{"formula": "vacancy-ordered double perovskite PtCs2I6", "case": "Ga_{Pt}, 1 out of 4", "xc": "PBEsol", "remark": "doubtful", "cell spin magnetic moment [μ_B]": 0.408, "maximum atom-resolved spin moment [μ_B]": 0.024}
{"formula": "Ga5NP4", "sg": "R3m", "case": "neutral V_{P} (site 3 of 4), supercell of 30 atoms", "xc": "PBE+D3(BJ)", "remark": "doubtful", "cell spin magnetic moment [μ_B]": 0.002, "maximum atom-resolved spin moment [μ_B]": 0.000}
{"formula": "ordered W0.75Mo0.25S2", "sg": "P-6m2", "case": "neutral V_{Mo}, supercell of 48 atoms", "xc": "PBE+D3(BJ)", "remark": "doubtful: the moment doesn't fit the electron count, so bands are partly filled on this k-mesh", "cell spin magnetic moment [μ_B]": 1.772, "maximum atom-resolved spin moment [μ_B]": 0.247}
{"formula": "Al3GaP2As2", "sg": "Pm", "case": "Sn_{Ga}, 1 out of 4", "xc": "LDA", "remark": "doubtful", "cell spin magnetic moment [μ_B]": 0.000, "maximum atom-resolved spin moment [μ_B]": 0.000}
{"formula": "WMoO6", "sg": "P4mm", "case": "Nb substituting for W, 1 in 4", "xc": "BLYP", "remark": "doubtful", "cell spin magnetic moment [μ_B]": 0.001, "maximum atom-resolved spin moment [μ_B]": 0.000}
{"formula": "ordered Sc0.875Al0.125N", "sg": "Cmmm", "case": "neutral V_{Sc} (site 1 of 3), supercell of 32 atoms", "xc": "PBE", "remark": "doubtful: the moment doesn't fit the electron count, so bands are partly filled on this k-mesh", "cell spin magnetic moment [μ_B]": 0.530, "maximum atom-resolved spin moment [μ_B]": 0.110}
{"formula": "FeBr3", "sg": "R-3", "case": "neutral Br_{i}, supercell of 32 atoms", "xc": "LDA", "remark": "doubtful", "cell spin magnetic moment [μ_B]": 0.070, "maximum atom-resolved spin moment [μ_B]": 3.564}
{"formula": "ZrSi2N4", "sg": "Pm", "case": "O_{N} (site 3 of 8), x_O = 12.5%", "xc": "PBEsol", "remark": "doubtful", "cell spin magnetic moment [μ_B]": 0.241, "maximum atom-resolved spin moment [μ_B]": 0.097}
{"formula": "SrCaW2O8", "sg": "I-4", "case": "V substituting for W (site 1 of 2), 1 in 4", "xc": "PBEsol", "cell spin magnetic moment [μ_B]": 1, "maximum atom-resolved spin moment [μ_B]": 0.200}
{"formula": "NaAuF4", "sg": "I4/mcm", "case": "neutral F vacancy, 24-atom cell", "xc": "PBEsol", "cell spin magnetic moment [μ_B]": 0.999, "maximum atom-resolved spin moment [μ_B]": 0.517}
{"formula": "4H-ZnS", "case": "Ga_{Zn} (site 1 of 2), 1 out of 16", "xc": "r²SCAN", "remark": "doubtful: the moment doesn't fit the electron count, so bands are partly filled on this k-mesh", "cell spin magnetic moment [μ_B]": 0.667, "maximum atom-resolved spin moment [μ_B]": 0.154}
{"formula": "AlGaS3", "sg": "P-1", "case": "neutral S_{Al}, supercell of 30 atoms", "xc": "PBE+D4", "cell spin magnetic moment [μ_B]": 1, "maximum atom-resolved spin moment [μ_B]": 0.350}
{"formula": "ordered Sn0.2Si0.8C", "sg": "I-4", "case": "neutral V_{Si}, supercell of 30 atoms", "xc": "PBEsol", "cell spin magnetic moment [μ_B]": 2, "maximum atom-resolved spin moment [μ_B]": 0.312}
{"formula": "wurtzite BN", "case": "Si_{B}, 1 out of 24", "xc": "PBE", "remark": "doubtful", "cell spin magnetic moment [μ_B]": 0.156, "maximum atom-resolved spin moment [μ_B]": 0.016}
{"formula": "CdPtF6", "sg": "R-3", "case": "neutral Cd vacancy, 32-atom cell", "xc": "LDA", "cell spin magnetic moment [μ_B]": 2, "maximum atom-resolved spin moment [μ_B]": 0.284}
{"formula": "rutile GeO2", "sg": "P42/mnm", "case": "neutral Ge vacancy, 24-atom cell", "xc": "PBE", "cell spin magnetic moment [μ_B]": 3.922, "maximum atom-resolved spin moment [μ_B]": 0.507}